Simulation summary

Within RPA@PBEsol//r²SCAN+rVV10, the reaction HCl(g) → HCl(surface, split or whole) on OH-terminated a-SiO<sub>2</sub> with 1.4 HCl/nm² adsorbed (rearranged structure) (1.45 nm² cell) (remark: not checked against measurements; a rebuilt layer, which a real surface needn't reach; one patch of a glass that a learned potential made) is found to have a mean reaction energy (from zero up to this coverage) of -0.49 eV.

The reaction HF(g) → F(surface) + 1/2 H2(g) on initially bare NiSi(010), in the setting Pnma, whose b is the shortest axis, after adsorbing 3.5 F per nm² (1.13 nm² cell) was studied in RPBE//r²SCAN+rVV10 (remark: not checked against measurements; the starting surface has a lower form), where its mean reaction energy (from zero up to this coverage) equals -1.42 eV.

The reaction O(surface) + Cl2(g) → 2 Cl(surface) + 1/2 O2(g) on initially bare a-Al<sub>2</sub>O<sub>3</sub> after replacement of 2.7 O/nm² with Cl (2 Cl per O replaced) (1.11 nm² cell) was studied in r²SCAN+rVV10 (remark: not checked against measurements; a rebuilt layer, which a real surface needn't reach; one patch of a glass that a learned potential made), where its mean reaction energy (from zero up to this coverage) equals -0.99 eV.

The reaction 1/2 H2(g) → H(surface) on rearranged form of bare C54-TiSi2(001), after adsorbing 15.3 H per nm² (1.57 nm² cell) was studied in rev-vdW-DF2//r²SCAN+rVV10 (remark: not checked against measurements; a rebuilt layer, which a real surface needn't reach), where its mean reaction energy (from zero up to this coverage) equals -0.15 eV and its mean reaction energy (from 11.5 per nm² up to this coverage) equals -0.12 eV.

Within RPBE//r²SCAN+rVV10, the reaction HF(g) → F(surface) + 1/2 H2(g) on initially bare NiAl(110), after adsorbing 4.3 F per nm² (0.92 nm² cell) (remark: r2SCAN+rVV10 missed its lab check; a rebuilt layer, which a real surface needn't reach) is found to have a mean reaction energy (from zero up to this coverage) of -0.90 eV.

Within RPBE//r²SCAN+rVV10, the reaction HBr(g) → HBr(surface, split or whole) on initially bare m-HfO<sub>2</sub>(-111) after adsorption of 5.3 HBr/nm² (1.31 nm² cell) (remark: not checked against measurements; a rebuilt layer, which a real surface needn't reach) is found to have a mean reaction energy (from zero up to this coverage) of -0.74 eV and a mean reaction energy (from 3.1 per nm² up to this coverage) of -0.24 eV.

The reaction H(g) → H(surface) on initially bare Si(100), with buckled dimers (p(2×2)), after adsorbing 13.5 H per nm² (1.18 nm² cell) was studied in RPBE//r²SCAN+rVV10 (remark: r2SCAN+rVV10 missed its lab check on metals; a rebuilt layer, which a real surface needn't reach), where its mean reaction energy (from zero up to this coverage) equals -2.69 eV.

Within r²SCAN+rVV10, the reaction 1/2 F2(g) → F(surface) on W(110) + 10.6 F/nm² (adsorbed on the bare surface) (0.85 nm² cell) (remark: this method missed its lab check) is found to have a mean reaction energy (from zero up to this coverage) of -4.20 eV and a mean reaction energy (from 7.1 per nm² up to this coverage) of -4.17 eV.

The reaction HBr(g) → HBr(surface, split or whole) on initially bare m-ZrO<sub>2</sub>(-111) after adsorption of 1.5 HBr/nm² (1.33 nm² cell) was studied in (RPA+rSE)@PBEsol//r²SCAN+rVV10 (remark: not checked against measurements; rSE may overbind here), where its mean reaction energy (from zero up to this coverage) equals -2.11 eV.

The reaction 1/2 O2(g) → O(surface) on initially bare Rh(100), after adsorbing 0.9 O per nm² (1.15 nm² cell) was studied in RPBE//r²SCAN+rVV10 (remark: r2SCAN+rVV10 missed its lab check), where its mean reaction energy (from zero up to this coverage) equals -1.69 eV.

Within HSE06//r²SCAN+rVV10, the reaction O(surface) + F2(g) → 2 F(surface) + 1/2 O2(g) on fluorinated bixbyite In2O3(111), with 3.4 bridging F per nm², after replacing 0.6 O per nm² by 2 F each (1.78 nm² cell) (remark: not checked against measurements) is found to have a mean reaction energy (from zero up to this coverage) of -4.50 eV.

Within rev-vdW-DF2//r²SCAN+rVV10, the reaction OH(surface) + 1/2 Cl2(g) → Cl(surface) + 1/2 O2(g) + 1/2 H2(g) on AlN(10-10), with one OH on each top Al and one H on each top N, after replacing 2.2 OH per nm² by Cl (0.93 nm² cell) (remark: not checked against measurements; the starting surface has a lower form) is found to have a mean reaction energy (from zero up to this coverage) of 1.42 eV.

The reaction HBr(g) → Br(surface) + 1/2 H2(g) on Ir(111) + 15.7 Br/nm² (adsorbed on the bare surface) (0.76 nm² cell) was studied in rev-vdW-DF2//r²SCAN+rVV10 (remark: r2SCAN+rVV10 missed its lab check; a rebuilt layer, which a real surface needn't reach), where its mean reaction energy (from zero up to this coverage) equals -0.47 eV.

The reaction Cl(g) → Cl(surface) on TiN(111), with a full layer of O in the places of the next N, after adsorbing 3.2 Cl per nm² (0.93 nm² cell) was studied in rev-vdW-DF2//r²SCAN+rVV10 (remark: not checked against measurements; a rebuilt layer, which a real surface needn't reach), where its mean reaction energy (from zero up to this coverage) equals -3.34 eV.

The reaction 1/2 N2(g) → N(surface) on Cu(111) + 1.5 N/nm² (adsorbed on the bare surface) (0.66 nm² cell) was studied in rev-vdW-DF2//r²SCAN+rVV10 (remark: r2SCAN+rVV10 missed its lab check), where its mean reaction energy (from zero up to this coverage) equals 1.41 eV.

Within RPBE//r²SCAN+rVV10, the reaction N(g) → N(surface) on Al(110) + 4.4 N/nm² (adsorbed on the bare surface) (0.90 nm² cell) (remark: r2SCAN+rVV10 missed its lab check; a rebuilt layer, which a real surface needn't reach) is found to have a mean reaction energy (from zero up to this coverage) of -6.10 eV.

The reaction NH2(surface) + 1/2 F2(g) → F(surface) + 1/2 N2(g) + H2(g) on GaN(0001), with NH2 on three in four of the top Ga atoms and NH3 on the rest, after replacing 5.7 NH2 per nm² by F (1.05 nm² cell) was studied in RPBE//r²SCAN+rVV10 (remark: not checked against measurements; the polar slab has an unscreened field), where its mean reaction energy (from zero up to this coverage) equals -3.14 eV.

Within RPBE//r²SCAN+rVV10, the reaction F(g) → F(surface) on clean C(100)-(2×1) surface of diamond, with symmetric dimers, after uptake of 2.0 F atoms/nm² (1.01 nm² cell) (remark: r2SCAN+rVV10 missed its lab check on metals; r2SCAN+rVV10's magnetism here may be an artefact) is found to have a mean reaction energy (from zero up to this coverage) of -4.47 eV.

Within r²SCAN+rVV10, the reaction 1/2 H2(g) → H(surface) on initially clean InP(110) after adsorption of 10.9 H atoms per nm² (1.47 nm² cell) (remark: this method missed its lab check on metals; a rebuilt layer, which a real surface needn't reach) is found to have a mean reaction energy (from zero up to this coverage) of -0.08 eV and a mean reaction energy (from 8.2 per nm² up to this coverage) of 0.38 eV.

The reaction S(g) → S(surface) on initially bare Ni(111), after adsorbing 9.6 S per nm² (0.62 nm² cell) was studied in RPBE//r²SCAN+rVV10 (remark: r2SCAN+rVV10 missed its lab check; a rebuilt layer, which a real surface needn't reach; its electronic state is in doubt), where its mean reaction energy (from zero up to this coverage) equals -3.98 eV.

The reaction H(surface) + HF(g) → F(surface) + H2(g) on Si<sub>0.5</sub>Ge<sub>0.5</sub>(100)-(2×1) with one H per dimer atom, after F substitution of 4.9 H per nm² (1.23 nm² cell) was studied in HSE06//r²SCAN+rVV10 (remark: r2SCAN+rVV10 missed its lab check on metals; a rebuilt layer, which a real surface needn't reach; one random arrangement of the alloy), where its mean reaction energy (from zero up to this coverage) equals -0.63 eV and its mean reaction energy (from 3.3 per nm² up to this coverage) equals -0.21 eV.

The reaction F(g) → F(surface) on initially clean RuAl(110) after adsorption of 8.0 F atoms per nm² (1.00 nm² cell) was studied in r²SCAN+rVV10 (remark: this method missed its lab check; a rebuilt layer, which a real surface needn't reach; r2SCAN+rVV10's magnetism here may be an artefact), where its mean reaction energy (from zero up to this coverage) equals -5.12 eV.

The reaction Cl(g) → Cl(surface) on (10-10) face of beta-Si<sub>3</sub>N<sub>4</sub>, initially pristine, after chlorine adsorption to a coverage of 3.0 atoms per nm² (1.32 nm² cell) was studied in r²SCAN+rVV10 (remark: not checked against measurements; a rebuilt layer, which a real surface needn't reach), where its mean reaction energy (from zero up to this coverage) equals -4.51 eV.

Within rev-vdW-DF2//r²SCAN+rVV10, the reaction HBr(g) → HBr(surface, split or whole) on HBr-adsorbed β-Ga<sub>2</sub>O<sub>3</sub>(010) (rearranged, initially clean, 10.2 molecules/nm²) (1.37 nm² cell) (remark: not checked against measurements; a rebuilt layer, which a real surface needn't reach) is found to have a mean reaction energy (from zero up to this coverage) of -1.50 eV and a mean reaction energy (from 7.3 per nm² up to this coverage) of -0.78 eV.

The reaction HF(g) → HF(surface, split or whole) on reconstructed, F-bearing fluorinated wurtzite ZnO(10-10) surface with 0.7 HF/nm² adsorbed (1.34 nm² cell) was studied in RPBE//r²SCAN+rVV10 (remark: not checked against measurements; a rebuilt layer, which a real surface needn't reach), where its mean reaction energy (from zero up to this coverage) equals -0.53 eV.

Within rev-vdW-DF2//r²SCAN+rVV10, the reaction F(g) → F(surface) on initially bare Ru(0001), after adsorbing 4.0 F per nm² (0.76 nm² cell) (remark: r2SCAN+rVV10 missed its lab check) is found to have a mean reaction energy (from zero up to this coverage) of -4.27 eV.

Within r²SCAN+rVV10, the reaction 1/2 Br2(g) → Br(surface) on Ag(100) + 3.0 Br/nm² (adsorbed on the bare surface) (1.33 nm² cell) (remark: this method missed its lab check) is found to have a mean reaction energy (from zero up to this coverage) of -2.11 eV and a mean reaction energy (from 0.8 per nm² up to this coverage) of -2.12 eV.

The reaction OH(surface) + HF(g) → F(surface) + H2O(g) on rearranged form of hydroxylated hexagonal La2O3(0001), with OH, after replacing 5.0 OH per nm² by F (1.20 nm² cell) was studied in rev-vdW-DF2//r²SCAN+rVV10 (remark: not checked against measurements), where its mean reaction energy (from zero up to this coverage) equals -0.82 eV and its mean reaction energy (from 2.5 per nm² up to this coverage) equals -0.77 eV.

Within RPBE//r²SCAN+rVV10, the reaction O(surface) + 1/2 S2(g) → S(surface) + 1/2 O2(g) on initially bare surface of amorphous InGaZnO<sub>4</sub> with sulfur replacing 1.7 oxygen atoms per square nanometer (1.16 nm² cell) (remark: not checked against measurements; one patch of a glass that a learned potential made) is found to have a mean reaction energy (from zero up to this coverage) of 0.31 eV.

Within rev-vdW-DF2//r²SCAN+rVV10, the reaction OH(surface) + HBr(g) → Br(surface) + H2O(g) on hydroxylated anatase TiO<sub>2</sub>(001), with 4.7 terminal OH per nm², after replacing 0.8 OH per nm² by Br (1.28 nm² cell) (remark: not checked against measurements; a rebuilt layer, which a real surface needn't reach) is found to have a mean reaction energy (from zero up to this coverage) of -0.08 eV.

Within rev-vdW-DF2//r²SCAN+rVV10, the reaction 1/2 N2(g) → N(surface) on initially bare Ge(100), with buckled dimers (p(2×2)), after adsorbing 1.6 N per nm² (1.28 nm² cell) (remark: r2SCAN+rVV10 missed its lab check on metals; a rebuilt layer, which a real surface needn't reach) is found to have a mean reaction energy (from zero up to this coverage) of 0.23 eV.